r²SCAN run on CdP2 (space group I4122), +4.5% shear strain between [110] and [001] finished: reciprocal of the direction-averaged inverse hole effective mass = 0.543 m₀, strain energy = 5.943 meV per atom, shearing stress (τ) = 1.877 GPa
PBE run on 6H-zinc(II) sulfide, biaxially strained by -4.5% in the (0001) plane finished: reciprocal of the direction-averaged inverse hole effective mass = 0.432 m₀, strain energy = 41.78 meV per atom, average of the two in-plane principal stresses (tension taken as positive) = -7.460 GPa [measured: unstrained ZnS (phase not stated): hole mass 0.58 m_e (300 K, zincblende and wurtzite not distinguished)]
PBEsol run on Be3Zn3S4Se2 (space group Cm), +1% strain along [001], no Poisson relaxation finished: reciprocal of the direction-averaged inverse hole effective mass = 0.401 m₀
PBEsol run on Hg2ZnTe3 (space group C2) (remark: doubtful) finished: reciprocal of the direction-averaged inverse hole effective mass = 0.497 m₀
r²SCAN run on InGa2Al3Sb6 (space group Pm) finished: reciprocal of the direction-averaged inverse hole effective mass = 0.144 m₀
PBE+D3(BJ) run on W4S5Se3 (space group P3m1) finished: reciprocal of the direction-averaged inverse hole effective mass = 0.919 m₀
optB88-vdW run on Na6NI3 (space group Fm-3m) finished: reciprocal of the direction-averaged inverse hole effective mass = 3.770 m₀
PW91 run on HfMoO5 (space group Pm), -0.75% biaxial strain in the (001) plane finished: reciprocal of the direction-averaged inverse hole effective mass = 1.929 m₀
PBE run on TiSnS4 (space group P3m1) (remark: doubtful) finished: reciprocal of the direction-averaged inverse hole effective mass = 0.243 m₀
PBE run on LiNiO6Cl (space group P312) (remark: doubtful) finished: reciprocal of the direction-averaged inverse hole effective mass = 4.180 m₀
r²SCAN run on Au2BiScO4 (space group P-3m1) finished: reciprocal of the direction-averaged inverse hole effective mass = 1.419 m₀
LDA run on Cd6S2SeTe3 (space group Cm), +1% biaxial strain in the (001) plane finished: reciprocal of the direction-averaged inverse hole effective mass = 0.155 m₀, strain energy = 1.003 meV per atom, average of the two in-plane principal stresses (tension taken as positive) = 0.630 GPa